{"formula": "NiFe2As", "sg": "I4/mmm", "xc": "PET-OMat-S (machine-learned potential)", "lowest zone-center optical phonon frequency (negative if imaginary) [cm^-1]": 131.5}
{"formula": "YSc2Al", "sg": "P4mm", "xc": "GGA-PBEsol", "lowest zone-center optical phonon frequency (negative if imaginary) [cm^-1]": 121.4}
{"formula": "Al2CoHf", "sg": "Cmcm", "xc": "MACE-MPA-0 (machine-learned potential)", "lowest zone-center optical phonon frequency (negative if imaginary) [cm^-1]": 103.9}
{"formula": "ZnAuMg6", "sg": "I4/mmm", "xc": "GGA-PBEsol", "lowest zone-center optical phonon frequency (negative if imaginary) [cm^-1]": 52.60}
{"formula": "Hf4Rh3Zn", "sg": "I4/mmm", "xc": "SevenNet-l3i5 (machine-learned potential)", "lowest zone-center optical phonon frequency (negative if imaginary) [cm^-1]": -38.77}
{"formula": "Nb8Ge", "sg": "Fmmm", "xc": "GGA-PBEsol", "lowest zone-center optical phonon frequency (negative if imaginary) [cm^-1]": 81.24}
{"formula": "Zn2Sr5", "sg": "C2/c", "xc": "PET-OMat-S (machine-learned potential)", "lowest zone-center optical phonon frequency (negative if imaginary) [cm^-1]": 39.88}
{"formula": "VTiNb2O8", "sg": "Imm2", "xc": "PET-OMat-S (machine-learned potential)", "lowest zone-center optical phonon frequency (negative if imaginary) [cm^-1]": 73.21}
{"formula": "SnAl2Sr3Ge", "sg": "Imm2", "xc": "SevenNet-0 (machine-learned potential)", "lowest zone-center optical phonon frequency (negative if imaginary) [cm^-1]": 43.11}
{"formula": "Pd6Ca2Si", "sg": "R-3m", "xc": "PET-OMat-S (machine-learned potential)", "remark": "doubtful", "lowest zone-center optical phonon frequency (negative if imaginary) [cm^-1]": 86.93}
{"formula": "VCsSe3", "sg": "C2221", "xc": "GGA-PBEsol", "lowest zone-center optical phonon frequency (negative if imaginary) [cm^-1]": 41.10}
{"formula": "Zn6CaSr5", "sg": "Cmmm", "xc": "AM05", "lowest zone-center optical phonon frequency (negative if imaginary) [cm^-1]": 53.38}
{"formula": "CuIr2Sr2Si3", "sg": "Amm2", "xc": "GGA-PBEsol", "lowest zone-center optical phonon frequency (negative if imaginary) [cm^-1]": 96.76}
{"formula": "CdAg2SiS4", "sg": "I-42m", "xc": "PET-MAD-S 1.6 (machine-learned potential)", "lowest zone-center optical phonon frequency (negative if imaginary) [cm^-1]": 34.76}
{"formula": "Al4RhIr", "sg": "C2/m", "xc": "GGA-PBEsol", "lowest zone-center optical phonon frequency (negative if imaginary) [cm^-1]": 109.6}
{"formula": "TaTi8", "sg": "I4/mmm", "xc": "EAM (force field)", "lowest zone-center optical phonon frequency (negative if imaginary) [cm^-1]": 105.3}
{"formula": "Rh4Ir5", "sg": "Immm", "xc": "GGA-PBEsol", "lowest zone-center optical phonon frequency (negative if imaginary) [cm^-1]": 99.71}
{"formula": "NbW3Mo", "sg": "Fmm2", "xc": "GGA-PBEsol", "lowest zone-center optical phonon frequency (negative if imaginary) [cm^-1]": 73.86}
{"formula": "VMnTlCl6", "sg": "P312", "xc": "SevenNet-0 (machine-learned potential)", "lowest zone-center optical phonon frequency (negative if imaginary) [cm^-1]": 36.56}
{"formula": "InPtZr", "sg": "F-43m", "xc": "PET-OMat-S (machine-learned potential)", "lowest zone-center optical phonon frequency (negative if imaginary) [cm^-1]": 129.5}
{"formula": "Ti5Fe4Ga", "sg": "P4/mmm", "xc": "SevenNet-0 (machine-learned potential)", "lowest zone-center optical phonon frequency (negative if imaginary) [cm^-1]": 32.03}
{"formula": "ZnCuAs", "sg": "P-3m1", "xc": "PET-MAD-S 1.6 (machine-learned potential)", "lowest zone-center optical phonon frequency (negative if imaginary) [cm^-1]": 27.02}
{"formula": "Y3BiTe2", "sg": "C2/m", "xc": "PET-OMat-S (machine-learned potential)", "lowest zone-center optical phonon frequency (negative if imaginary) [cm^-1]": 31.10}
{"formula": "Nb4NiAs", "sg": "P4/mcc", "xc": "GGA-PBEsol", "lowest zone-center optical phonon frequency (negative if imaginary) [cm^-1]": 113.7}